Simulation summary

[r2SCAN+rVV10 with HSE06 band edges] tungstenite (tungsten disulfide) (No. 194), point defect Sb_W (remark: a charge may not be stable; this method missed its lab check): lowest stable charge = -2 e